Simulation summary

* a-InGaZnO (In:Ga:Zn = 5:1:6), Zn atom (bonded to 4 O; 3.98 Å from the defect) at interstitial H (charge -1; as a hydroxyl; nearest metals Zn at 2.4 Å, Zn at 2.4 Å, Zn at 2.4 Å, Ga at 2.6 Å and In at 2.7 Å): HSE06 on r²SCAN geometries (remark: such values missed their lab check; a learned potential made the glass; it may ionize in a larger cell; metals trap two of the electrons, and in HSE06 such forms are almost never as stable as charge +1; includes a lasting rearrangement of the glass) ⁶⁷Zn quadrupole coupling constant (C_Q) -17.9 MHz
* amorphous In-Ga-Zn oxide (In:Ga:Zn = 1:3:2), Zn atom (bonded to 4 O; 2.23 Å from the defect) at an O vacancy (charge +2; the missing O was bonded to 2 In, 1 Ga and 1 Zn; nearest metals Zn at 2.2 Å, In at 2.3 Å, In at 2.3 Å, Ga at 2.9 Å and Ga at 3.2 Å): r²SCAN (remark: such values missed their lab check; a learned potential made the glass) ⁶⁷Zn quadrupole coupling constant (C_Q) -21.6 MHz, ηQ 0.28
* a-InGaZnO (In:Ga:Zn = 2:1:3), Zn atom (bonded to 4 O; 3.81 Å from the defect) at an O vacancy holding one H (charge -1; as H on metal; the missing O was bonded to 1 In and 2 Zn; nearest metals Zn at 1.2 Å, In at 1.8 Å, Zn at 2.0 Å, Zn at 3.2 Å and Zn at 3.3 Å): HSE06 on r²SCAN geometries (remark: such values missed their lab check; a learned potential made the glass; it may ionize in a larger cell; metals trap two of the electrons, and in HSE06 such forms are almost never as stable as charge +1) ⁶⁷Zn quadrupole coupling constant (C_Q) 24.6 MHz
* a-InGaZnO (In:Ga:Zn = 3:1:2), Zn atom (bonded to 5 O; 3.90 Å from the defect) at an O vacancy with one H 3.3 Å away (charge -1; as H on metal; the missing O was bonded to 3 In and 1 Zn; the metals nearest to the vacant site are In at 1.7 Å, In at 2.1 Å, In at 2.5 Å, In at 2.7 Å and Zn at 3.7 Å): LAK on r²SCAN geometries (remark: such values missed their lab check; a learned potential made the glass; it may ionize in a larger cell; metals trap two of the electrons, and in HSE06 such forms are almost never as stable as charge +1) ⁶⁷Zn quadrupole coupling constant (C_Q) -23.5 MHz
* a-InGaZnO (In:Ga:Zn = 3:2:1), Zn atom (bonded to 4 O; 4.00 Å from the defect) at an O vacancy holding one H (charge +1; as H on metal; the missing O was bonded to 2 In, 1 Ga and 1 Zn; nearest metals Ga at 1.8 Å, Zn at 2.1 Å, In at 2.2 Å, In at 2.5 Å and In at 3.4 Å): HSE06 on r²SCAN geometries (remark: such values missed their lab check; a learned potential made the glass) ⁶⁷Zn quadrupole coupling constant (C_Q) 22.1 MHz
* a-GaZnO (Ga:Zn = 2:1), Zn atom (bonded to 4 O; 3.25 Å from the defect) at interstitial H (charge +1; as a hydroxyl; nearest metals Ga at 2.5 Å, Zn at 2.6 Å, Ga at 3.2 Å, Zn at 3.3 Å and Ga at 3.3 Å): r²SCAN (remark: such values missed their lab check; a learned potential made the glass; includes a lasting rearrangement of the glass; the sign means little, as η is near 1) ⁶⁷Zn quadrupole coupling constant (C_Q) 12.8 MHz, ηQ 0.91
* a-InZnO (In:Zn = 1:2), Zn atom (bonded to 4 O; 3.84 Å from the defect) at an O vacancy holding one H (charge +1; as H on metal; the missing O was bonded to 2 In and 1 Zn; nearest metals Zn at 1.8 Å, In at 2.0 Å, In at 2.3 Å, In at 3.2 Å and Zn at 3.5 Å): HSE06 on r²SCAN geometries (remark: such values missed their lab check; a learned potential made the glass) ⁶⁷Zn quadrupole coupling constant (C_Q) 19.2 MHz
* a-InZnO (In:Zn = 2:1), Zn atom (bonded to 4 O; 3.92 Å from the defect) at interstitial H (charge -1; as H on metal; nearest metals Zn at 1.7 Å, In at 2.1 Å, In at 2.2 Å, In at 3.0 Å and In at 3.0 Å): HSE06 on r²SCAN geometries (remark: such values missed their lab check; a learned potential made the glass; usually not the lowest form at this charge) ⁶⁷Zn quadrupole coupling constant (C_Q) 22.8 MHz
* a-GaZnO (Ga:Zn = 1:1), Zn atom (bonded to 4 O; 3.03 Å from the defect) at an O vacancy with one H 2.2 Å away (charge -1; as H on metal; the missing O was bonded to 1 Ga and 3 Zn; the metals nearest to the vacant site are Ga at 1.5 Å, Zn at 1.7 Å, Zn at 1.8 Å, Zn at 2.0 Å and Ga at 3.3 Å): HSE06 on r²SCAN geometries (remark: such values missed their lab check; a learned potential made the glass; metals trap two of the electrons; the sign means little, as η is near 1) ⁶⁷Zn quadrupole coupling constant (C_Q) -24.0 MHz
* amorphous Ga-Zn oxide (Ga:Zn = 1:2), Zn atom (bonded to 4 O; 3.92 Å from the defect) at an O vacancy with one H 4.0 Å away (charge -1; as H on metal; the missing O was bonded to 1 Ga and 2 Zn; the metals nearest to the vacant site are Zn at 1.4 Å, Zn at 1.7 Å, Ga at 2.1 Å, Ga at 3.1 Å and Zn at 3.2 Å): r²SCAN (remark: such values missed their lab check; a learned potential made the glass; metals trap two of the electrons, and in HSE06 such forms are almost never as stable as charge +1; the sign means little, as η is near 1) ⁶⁷Zn quadrupole coupling constant (C_Q) 19.6 MHz, ηQ 0.98
* amorphous In-Zn oxide (In:Zn = 1:5), Zn atom (bonded to 4 O; 3.32 Å from the defect) at an O vacancy (charge +2; the missing O was bonded to 4 Zn; nearest metals Zn at 1.9 Å, Zn at 2.2 Å, Zn at 2.5 Å, Zn at 2.5 Å and Zn at 3.3 Å): HSE06 on r²SCAN geometries (remark: such values missed their lab check; a learned potential made the glass) ⁶⁷Zn quadrupole coupling constant (C_Q) -7.8 MHz
* a-GaZnO (Ga:Zn = 1:5), Zn atom (neighbours O at 1.90, 1.92 and 1.92 Å; nearest metal Zn at 3.12 Å; 2.57 Å from the defect) at an O vacancy (charge +2; the missing O was bonded to 1 Ga and 3 Zn; nearest metals Zn at 2.0 Å, Zn at 2.4 Å, Zn at 2.6 Å, Ga at 2.6 Å and Zn at 3.0 Å): HSE06 on r²SCAN geometries (remark: such values missed their lab check; a learned potential made the glass) ⁶⁷Zn quadrupole coupling constant (C_Q) 49.6 MHz, ηQ 0.08
* InGaZnO4 (amorphous, quench rate = 3 K/ps), Zn atom (bonded to 4 O; 3.89 Å from the defect) at interstitial H (charge +1; as a hydroxyl; nearest metals Ga at 2.5 Å, In at 2.7 Å, Ga at 2.9 Å, In at 3.1 Å and Zn at 3.1 Å): HSE06 on r²SCAN geometries (remark: such values missed their lab check; a learned potential made the glass) ⁶⁷Zn quadrupole coupling constant (C_Q) 13.7 MHz
* a-InZnO (In:Zn = 1:1), Zn atom (bonded to 4 O; 3.79 Å from the defect) at interstitial H (charge +1; as a hydroxyl; nearest metals In at 2.4 Å, Zn at 2.4 Å, In at 2.7 Å, Zn at 2.7 Å and In at 2.7 Å): LAK on r²SCAN geometries (remark: such values missed their lab check; a learned potential made the glass) ⁶⁷Zn quadrupole coupling constant (C_Q) 23.8 MHz
* amorphous In-Ga-Zn oxide (In:Ga:Zn = 1:3:6), Zn atom (bonded to 4 O; to 5 O without the defect; 3.28 Å from the defect) at interstitial H (charge +1; as a hydroxyl; nearest metals Ga at 2.4 Å, Zn at 2.6 Å, Zn at 2.6 Å, Ga at 2.8 Å and Zn at 3.1 Å): r²SCAN (remark: such values missed their lab check; a learned potential made the glass) ⁶⁷Zn quadrupole coupling constant (C_Q) 36.3 MHz, ηQ 0.45
* amorphous In-Zn oxide (In:Zn = 1:3), Zn atom (bonded to 5 O; to 4 O without the defect; 2.68 Å from the defect) at interstitial H (charge -1; as a hydroxyl; nearest metals Zn at 2.4 Å, Zn at 2.7 Å, Zn at 2.7 Å, In at 2.8 Å and In at 2.9 Å): r²SCAN (remark: such values missed their lab check; a learned potential made the glass; it may ionize in a larger cell; metals trap two of the electrons, and in HSE06 such forms are almost never as stable as charge +1; includes a lasting rearrangement of the glass) ⁶⁷Zn quadrupole coupling constant (C_Q) 20.7 MHz, ηQ 0.36